Computed values

Sm₂Zr₃Ge₄ (P2₁/c, monoclinic) | r2SCAN meta-GGA | ΔHf: -0.98 eV per atom